the reaction MoOCl4* → MoCl4* + O* on Mo(321) precovered with 16.2 B per nm², 1.11 nm² cell; harmonic transition-state theory on r2SCAN+rVV10//rev-vdW-DF2 (remark: the same calculation in rev-vdW-DF2 missed its lab check on clean surfaces' barriers; it may split as it lands; the search may have missed a lower arrangement of the layer; the barrier may be far too high, as the top wasn't joined to the reactant; no saddle, as the path falls straight to the products; may be too fast, as any rise to the separated fragments isn't counted); log10 k_fwd (s⁻¹) at 200 °C: 7.4; log10 k_fwd (s⁻¹) at 300 °C: 8.2; log10 k_fwd (s⁻¹) at 400 °C: 8.8
Co(0001) surface reaction iPr-MeAMD(ad) + H2O2(ad) → H(iPr-MeAMD)(ad) + OOH(ad), HiPr-amd: N,N'-diisopropylacetamidine, iPr-amd: N,N'-diisopropylacetamidinate; harmonic transition-state theory on rev-vdW-DF2 (remark: this method missed its lab check on barriers; the path may rise further; only an estimate, as no saddle converged; a reactant or product has no intact minimum; further bonds break past the saddle); log10 of the forward rate constant in s⁻¹ at 200 °C, per site at unit coverages: 8.5; log10 of the forward rate constant in s⁻¹ at 300 °C, per site at unit coverages: 8.8; log10 of the forward rate constant in s⁻¹ at 400 °C, per site at unit coverages: 9.1
CHCHCH(ads) → C2H2(ads) + CH(ads) on NiAl(100) with Al termination; harmonic transition-state theory on RPBE//rev-vdW-DF2 (remark: a much lower path may exist); log10 k_fwd (s⁻¹) at 200 °C: -8.6; log10 k_fwd (s⁻¹) at 300 °C: -4.9; log10 k_fwd (s⁻¹) at 400 °C: -2.2; log₁₀(k_−1/s⁻¹), reverse step, per site with θ = 1 for each reacting adsorbate, T = 300 °C: -3.4
reaction Ru(cymene)(chd)* → Ru(cyclo[CH2CHCHCHCHCH])(cymene)* + H* on Ru(10-15) precovered with 0.6 cymene per nm², 1.69 nm² cell, chd: 1,3-cyclohexadiene, cymene: p-cymene; harmonic transition-state theory on RPBE//rev-vdW-DF2 (remark: an adsorbate's ring lies on the surface, and has nearly left its metal; it may split as it lands; the barrier may be far too high, as the path may not begin at the reactant's lowest pose; the layer rearranges into a higher form than its reference, and a lower one may exist; the search may have missed a lower arrangement of the layer; may be too fast, as any rise to the separated fragments isn't counted); log10 k_fwd (s⁻¹) at 200 °C: 6.0; log10 k_fwd (s⁻¹) at 300 °C: 7.3; log10 k_fwd (s⁻¹) at 400 °C: 8.3
formation of SiI2* and iPr-amd* from SiI2N(C(CH3)(NCH(CH3)2))(CH(CH3)2)* on the CoSi2(110) surface terminated by Co and Si atoms, iPr-amd: N,N'-diisopropylacetamidinate; harmonic transition-state theory on rev-vdW-DF2 (remark: this method missed its lab check on barriers; further bonds break past the saddle); log10 k_fwd (s⁻¹) at 200 °C: 5.2; log10 k_fwd (s⁻¹) at 300 °C: 6.5; log10 k_fwd (s⁻¹) at 400 °C: 7.3
decomposition step of surface-bound cyclic CH2CH2CH2CHCH to cyclic CH2CH2CHCHCH plus adsorbed H on Pt(111); harmonic transition-state theory on rev-vdW-DF2 (remark: this method missed its lab check on barriers); log10 k_fwd (s⁻¹) at 200 °C: 6.6; log10 k_fwd (s⁻¹) at 300 °C: 7.8; log10 k_fwd (s⁻¹) at 400 °C: 8.6; log₁₀(k_−1/s⁻¹), reverse step, per site with θ = 1 for each reacting adsorbate, T = 300 °C: 5.0; log10 of the reaction probability per incident gas molecule at 300 °C: 0.0
Al(C2H5)3(ads) → Al(C2H5)2(ads) + C2H5(ads) on the Al-terminated (110) surface of Al3Ta at a N(CH3)2 precoverage of 2.9 nm⁻², A = 1.4 nm²; harmonic transition-state theory on optB88-vdW//rev-vdW-DF2 (remark: the same calculation in rev-vdW-DF2 missed its lab check on clean surfaces' barriers; it may split as it lands; the layer rearranges into a higher form than its reference, and a lower one may exist; may be too fast, as any rise to the separated fragments isn't counted); log10 k_fwd (s⁻¹) at 200 °C: 7.6; log10 k_fwd (s⁻¹) at 300 °C: 8.0; log10 k_fwd (s⁻¹) at 400 °C: 8.4
the reaction AlI3* → AlI2* + I* on Al-terminated Al3Ti(110) precovered with 8.6 Br per nm², 1.4 nm² cell; harmonic transition-state theory on r2SCAN+rVV10//rev-vdW-DF2 (remark: the same calculation in rev-vdW-DF2 missed its lab check on clean surfaces' barriers; the surface itself rearranges; the layer rearranges into a lower form than its reference; an adsorbed state may be short-lived; it may split as it lands; the layer has a lower arrangement that the search missed; counts from the reactant's rearranged layer; the top may be too high, as its layer is in a higher form than the reactant's; may include a further rebuilding of the surface; may be too fast, as any rise to the separated fragments isn't counted); log10 k_fwd (s⁻¹) at 200 °C: -4.1; log10 k_fwd (s⁻¹) at 300 °C: -1.3; log10 k_fwd (s⁻¹) at 400 °C: 0.7
reaction Sc(N(CH3)2)* → Sc(CH3NCH2)* + H* on Sc/Si-terminated ScSi(010) (axes c < a < b); harmonic transition-state theory on RPBE//rev-vdW-DF2 (remark: the barrier may be too low, as DFT didn't follow the whole path); log10 k_fwd (s⁻¹) at 200 °C: 6.7; log10 k_fwd (s⁻¹) at 300 °C: 7.7; log10 k_fwd (s⁻¹) at 400 °C: 8.5; log₁₀(k_−1/s⁻¹), reverse step, per site with θ = 1 for each reacting adsorbate, T = 300 °C: 4.2
reaction AlH3(N(CH3)3)* → AlH2(N(CH3)3)* + H* on Al-terminated RuAl(100) precovered with 13.0 F per nm², A = 1.07 nm²; harmonic transition-state theory on rev-vdW-DF2 (remark: this method missed its lab check on clean surfaces' barriers; the layer rearranges into a higher form than its reference, and a lower one may exist; an adsorbed state may be short-lived; the surface itself rearranges; no saddle, as the path falls straight to the products; may be too fast, as any rise to the separated fragments isn't counted); log10 k_fwd (s⁻¹) at 200 °C: 12.6; log10 k_fwd (s⁻¹) at 300 °C: 12.5; log10 k_fwd (s⁻¹) at 400 °C: 12.4
the reaction AlCl3* → AlCl2* + Cl* on Al/Rh-terminated RhAl(110) precovered with 5.9 Cl per nm², 1.01 nm² cell; harmonic transition-state theory on optB88-vdW//rev-vdW-DF2 (remark: the same calculation in rev-vdW-DF2 missed its lab check on clean surfaces' barriers; an adsorbed state may be short-lived; the saddle has no imaginary mode on a rigid slab; the layer rearranges into a higher form than its reference, and a lower one may exist; may be too fast, as any rise to the separated fragments isn't counted); log10 k_fwd (s⁻¹) at 200 °C: 7.5; log10 k_fwd (s⁻¹) at 300 °C: 8.4; log10 k_fwd (s⁻¹) at 400 °C: 9.1
reaction AlCl3* → AlCl2* + Cl* on Al-terminated θ-CuAl2(001) precovered with 2.2 dmap per nm², 1.83 nm² cell, dmap: 1-dimethylamino-2-propoxide; harmonic transition-state theory on rev-vdW-DF2 (remark: this method missed its lab check on clean surfaces' barriers; the surface itself rearranges; the layer rearranges into a higher form than its reference, and a lower one may exist; may be too fast, as any rise to the separated fragments isn't counted); log10 k_fwd (s⁻¹) at 200 °C: 6.7; log10 k_fwd (s⁻¹) at 300 °C: 7.7; log10 k_fwd (s⁻¹) at 400 °C: 8.4
elementary step *CH3CH2I → *C2H5 + *I on Rh(111) in the presence of 1.9 adsorbed MeCp per nm², A = 1.57 nm²; harmonic transition-state theory on optB88-vdW//rev-vdW-DF2 (remark: the same calculation in rev-vdW-DF2 missed its lab check on clean surfaces' barriers); log10 k_fwd (s⁻¹) at 200 °C: 9.8; log10 k_fwd (s⁻¹) at 300 °C: 10.4; log10 k_fwd (s⁻¹) at 400 °C: 10.8; log₁₀(k_−1/s⁻¹), reverse step, per site with θ = 1 for each reacting adsorbate, T = 300 °C: -1.4
the reaction Ir(CH2CHCH2)3* → Ir(CH2CHCH2)2(CH2CCH2)* + H* on Ir(111) precovered with 5.0 O per nm², 1.61 nm² cell; harmonic transition-state theory on r2SCAN+rVV10//rev-vdW-DF2 (remark: the same calculation in rev-vdW-DF2 missed its lab check on clean surfaces' barriers; may be too fast, as any rise to the separated fragments isn't counted); log10 k_fwd (s⁻¹) at 200 °C: 9.7; log10 k_fwd (s⁻¹) at 300 °C: 10.4; log10 k_fwd (s⁻¹) at 400 °C: 10.8
RuCl2(CO)3(ads) → RuCl(CO)3(ads) + Cl(ads) over I-precovered (4.1 per nm²) Ru/Si-terminated RuSi(110) of the CsCl type, A = 0.97 nm²; harmonic transition-state theory on optB88-vdW//rev-vdW-DF2 (remark: the same calculation in rev-vdW-DF2 missed its lab check on clean surfaces' barriers; may be too fast, as any rise to the separated fragments isn't counted); log10 k_fwd (s⁻¹) at 200 °C: 4.6; log10 k_fwd (s⁻¹) at 300 °C: 6.0; log10 k_fwd (s⁻¹) at 400 °C: 7.1
reaction Ni(CH2CHCH2)(Cp)* → Ni(cyclo[CCHCHCHCH])(CH2CHCH2)* + H* on Ni-terminated δ-Ni2Si(100) (axes b < a < c) precovered with 7.6 H per nm², A = 1.05 nm²; harmonic transition-state theory on optB88-vdW//rev-vdW-DF2 (remark: the same calculation in rev-vdW-DF2 missed its lab check on clean surfaces' barriers; the layer rearranges into a higher form than its reference, and a lower one may exist; an adsorbate's ring lies on the surface, and has nearly left its metal; DFT didn't follow the whole path; may be too fast, as any rise to the separated fragments isn't counted); log10 k_fwd (s⁻¹) at 200 °C: 0.8; log10 k_fwd (s⁻¹) at 300 °C: 3.0; log10 k_fwd (s⁻¹) at 400 °C: 4.6
SiI2N(CH3)2* dissociation into N(CH3)2* and SiI2* on the Si/Ti-terminated Ti5Si3(0001) surface; harmonic transition-state theory on rev-vdW-DF2 (remark: this method missed its lab check on barriers; the program warned about an electronic state); log10 k_fwd (s⁻¹) at 200 °C: 1.0; log10 k_fwd (s⁻¹) at 300 °C: 3.2; log10 k_fwd (s⁻¹) at 400 °C: 4.8; log₁₀(k_−1/s⁻¹), reverse step, per site with θ = 1 for each reacting adsorbate, T = 300 °C: 0.5
surface SiH3CH3 splitting into CH3 and SiH3, all adsorbed, on Co/Si-terminated CoSi(100) precovered with 1.3 iPr-amd per nm², 1.56 nm² cell, iPr-amd: N,N'-diisopropylacetamidinate; harmonic transition-state theory on r2SCAN+rVV10//rev-vdW-DF2 (remark: the same calculation in rev-vdW-DF2 missed its lab check on clean surfaces' barriers; it may split as it lands; the barrier may be too high, as the path starts above the reactants' lowest state; the slab's lower magnetic state isn't used); log10 k_fwd (s⁻¹) at 200 °C: 1.4; log10 k_fwd (s⁻¹) at 300 °C: 3.3; log10 k_fwd (s⁻¹) at 400 °C: 4.6
the reaction Si2H6* → SiH3SiH2* + H* on Si-terminated Mo3Si(110) precovered with 8.9 Si per nm², 1.35 nm² cell; harmonic transition-state theory on r2SCAN+rVV10//rev-vdW-DF2 (remark: the same calculation in rev-vdW-DF2 missed its lab check on clean surfaces' barriers); log10 k_fwd (s⁻¹) at 200 °C: 7.9; log10 k_fwd (s⁻¹) at 300 °C: 8.5; log10 k_fwd (s⁻¹) at 400 °C: 9.0; log₁₀(k_−1/s⁻¹), reverse step, per site with θ = 1 for each reacting adsorbate, T = 300 °C: -1.2; log10 of the reaction probability per incident gas molecule at 300 °C: -2.9
Nb(CH3)3Cl2* → Nb(CH2)(CH3)2Cl2* + H* on Si-terminated NbSi2(10-12) with 13.7 Si/nm² preadsorbed, A = 1.53 nm²; harmonic transition-state theory on optB88-vdW//rev-vdW-DF2 (remark: the same calculation in rev-vdW-DF2 missed its lab check on clean surfaces' barriers; an adsorbed state may be short-lived; a ligand has nearly left the adsorbed molecule; the layer has a lower arrangement that the search missed; may be too fast, as any rise to the separated fragments isn't counted); log10 k_fwd (s⁻¹) at 200 °C: 1.8; log10 k_fwd (s⁻¹) at 300 °C: 3.7; log10 k_fwd (s⁻¹) at 400 °C: 5.1
SiH3N(CH3)2* → SiH2N(CH3)2* + H* step on PtSi(011) with Si termination, axes b < a < c, and 6.3 Cl per nm² preadsorbed, A = 1.58 nm²; harmonic transition-state theory on optB88-vdW//rev-vdW-DF2 (remark: the same calculation in rev-vdW-DF2 missed its lab check on clean surfaces' barriers; may be too fast, as any rise to the separated fragments isn't counted); log10 k_fwd (s⁻¹) at 200 °C: -0.4; log10 k_fwd (s⁻¹) at 300 °C: 1.4; log10 k_fwd (s⁻¹) at 400 °C: 2.7; log10 of the probability of reaction per impinging gas molecule at 300 °C, provided the layer does not block it: -11.1
the reaction Hf(MeCp)2(NH3)* → Hf(MeCp)2* + NH3* on Hf/N-terminated HfN(100); harmonic transition-state theory on optB88-vdW//rev-vdW-DF2 (remark: the same calculation in rev-vdW-DF2 missed its lab check on barriers; no saddle, as the path falls straight to the products); log10 k_fwd (s⁻¹) at 200 °C: 11.6; log10 k_fwd (s⁻¹) at 300 °C: 11.9; log10 k_fwd (s⁻¹) at 400 °C: 12.1; log₁₀(k_−1/s⁻¹), reverse step, per site with θ = 1 for each reacting adsorbate, T = 300 °C: 1.2
CH2NH2(ads) → CHNH2(ads) + H(ads) on Al-terminated Ni2Al3(10-11); harmonic transition-state theory on RPBE//rev-vdW-DF2; log10 k_fwd (s⁻¹) at 200 °C: -1.0; log10 k_fwd (s⁻¹) at 300 °C: 1.6; log10 k_fwd (s⁻¹) at 400 °C: 3.5; log₁₀(k_−1/s⁻¹), reverse step, per site with θ = 1 for each reacting adsorbate, T = 300 °C: 4.1
reaction Mo(N(CH3)2)4(NH)* + H* → Mo(N(CH3)2)3(NH)* + HN(CH3)2* on Mo/N-terminated β-Mo2N(001); harmonic transition-state theory on optB88-vdW//rev-vdW-DF2 (remark: the same calculation in rev-vdW-DF2 missed its lab check on barriers); log10 of the forward rate constant in s⁻¹ at 200 °C, per site at unit coverages: -0.3; log10 of the forward rate constant in s⁻¹ at 300 °C, per site at unit coverages: 2.2; log10 of the forward rate constant in s⁻¹ at 400 °C, per site at unit coverages: 3.9; log₁₀(k_−1/s⁻¹), reverse step, per site with θ = 1 for each reacting adsorbate, T = 300 °C: -6.4